Computed values

HSEsol+SOC run on MgHfPtZn (No. 131), under biaxial strain of +3.6% in the (001) plane (remark: doubtful) finished: strain energy = 29.57 meV atom⁻¹
PET-MAD-S 1.6 (machine-learned potential) run on RaAs2O6 (No. 162), +1.6% uniaxial strain parallel to [1-100] finished: strain energy = 1.880 meV atom⁻¹, uniaxial normal stress (compression negative) = 2.703 GPa